Computed values

a-SiC:H with 42 at.% H (modeled as Si40C44H60), reaction Si-Si + H2 → Si-H + H-Si of one molecule with one Si-Si bond, at one 2.29 Å bond picked for a low transition state, with the attacked Si bonded to 2 C and 2 Si, and the leaving Si to 1 H, 2 C and 1 Si at angles of 94°, 107° and 116° to the bond by r2SCAN+rVV10 (remark: the glass is a bond-switching model; other bonds change too) → zero-point correction to the transition-state energy (relative to the free gas and the empty glass) 0.08 eV, zero-point correction to the reaction energy (from the free gas and the empty glass) 0.17 eV
silicon-rich hydrogenated amorphous silicon nitride (SiN:H) with 13% H (modelled as Si52N56H16), reaction Si-N + H2 → Si-H + H-N of one molecule with one Si-N bond, at one 1.71 Å bond picked as typical, with the attacked Si bonded to 4 N, and the leaving N to 3 Si at angles of 105° and 117° to the bond by r2SCAN+rVV10 (remark: the glass is a bond-switching model; other bonds change too; the attacked bond doesn't fully break) → zero-point correction to the transition-state energy (relative to the free gas and the empty glass) 0.14 eV
amorphous SiO2 of ordinary density, built by bond switching, reaction Si-O + H2O → Si-OH + H-O of one molecule with one Si-O bond, at one 1.62 Å bond picked for a low transition state, with the attacked Si bonded to 4 O, and the leaving O to 2 Si at an angle of 122° to the bond by r2SCAN+rVV10 (remark: the glass is a bond-switching model; the attacked bond doesn't fully break) → zero-point correction to the transition-state energy (relative to the free gas and the empty glass) 0.00 eV, zero-point correction to the reaction energy (from the free gas and the empty glass) 0.13 eV
methylated silica glass (SiCOH) with three Si atoms for every two methyl groups (simulation cell Si27C18O45H54), reaction Si-O + H2S → Si-SH + H-O of one molecule with one Si-O bond, one typical bond, r = 1.63 Å, θ(Si–O–Si) = 148°, nearest neighbors of attacked Si: 3 O and 1 C, of leaving O: 2 Si by r2SCAN+rVV10 (remark: the glass is a bond-switching model; rough, as the saddle's unstable mode wasn't resolved) → zero-point correction to the transition-state energy (relative to the free gas and the empty glass) 0.07 eV
H-covered Si(001)-(2×1) with unrebonded SB step edges, apart from the reacting sites, reaction SiH2(g) → SiH2* (addition to dangling bonds; the Si atom bridges the two sites) at two neighbouring atoms of a step's edge (bare Si and bare Si), 4.73 nm² surface cell by r2SCAN+rVV10 (remark: a structure isn't fully relaxed) → zero-point correction to the transition-state energy (relative to the separated reactants) 0.11 eV, zero-point correction to the reaction energy (from the separated reactants to the product) 0.17 eV
SiN:H (amorphous, H content 20 at.%, model Si44N62H26), reaction Si-H + H2S → Si-SH + H2 of one molecule with one Si-H bond, one site selected for low TS energy, d(Si–H) = 1.48 Å, attacked Si with 1 H and 3 N neighbors, leaving H with 1 Si by r2SCAN+rVV10 (remark: the glass is a bond-switching model; other bonds change too) → zero-point correction to the transition-state energy (relative to the free gas and the empty glass) 0.02 eV, zero-point correction to the reaction energy (from the free gas and the empty glass, with the by-product removed to the gas) -0.10 eV
amorphous SiOCN with 11% H (modelled as Si40O40N18C10H14), reaction Si-O + HF → Si-F + H-O of one molecule with one Si-O bond, at one 1.62 Å bond picked as typical, with the attacked Si bonded to 3 O and 1 N, and the leaving O to 2 Si at an angle of 120° to the bond by r2SCAN+rVV10 (remark: the glass is a bond-switching model; the attacked bond doesn't fully break; a higher saddle may lie on the way) → zero-point correction to the transition-state energy (relative to the free gas and the empty glass) 0.03 eV
otherwise H-saturated 4H-SiC(000-1), reaction C2H4(g) → C2H4* (addition to dangling bonds; one C atom bonds to each site) at two neighbouring top atoms (bare C and bare C), 0.98 nm² surface cell by r2SCAN+rVV10 (remark: its electronic state is in doubt) → zero-point correction to the transition-state energy (relative to the separated reactants) 0.05 eV
phosphosilicate glass (P/Si molar ratio 0.125, simulated as Si32P4O74), reaction Si-O + NH3 → Si-NH2 + H-O of one molecule with one Si-O bond, at one 1.63 Å bond picked for a low transition state and for a low product, with the attacked Si bonded to 4 O, and the leaving O to 1 P and 1 Si at an angle of 155° to the bond by r2SCAN+rVV10 (remark: the glass is a bond-switching model; a higher saddle may lie on the way) → zero-point correction to the transition-state energy (relative to the free gas and the empty glass) 0.07 eV
Cu(100), with half a layer of Cl in fourfold hollows (c(2×2)), reaction Cl* + H2 → H* + HCl, 1.01 nm² supercell by r2SCAN+rVV10 → zero-point correction to the transition-state energy (relative to the separated reactants) 0.05 eV
bare Si(001)-2×1 surface with one P atom buried just below the reaction site, reaction AsH3(g) → AsH2* + H* (dissociative adsorption) at the two atoms of one dimer (bare Si and bare Si), 2.36 nm² surface cell by r2SCAN+rVV10 → zero-point correction to the transition-state energy (relative to the separated reactants) 0.00 eV, zero-point correction to the reaction energy (from the separated reactants to the product) 0.07 eV
amorphous Si2N2O, reaction Si-O + HF → Si-F + H-O of one molecule with one Si-O bond, at one 1.61 Å bond picked as typical, with the attacked Si bonded to 3 O and 1 N, and the leaving O to 2 Si at an angle of 122° to the bond by r2SCAN+rVV10 (remark: a learned potential made the glass; other bonds change too; the highest of 2 saddles; the attacked bond doesn't fully break) → zero-point correction to the transition-state energy (relative to the free gas and the empty glass) 0.01 eV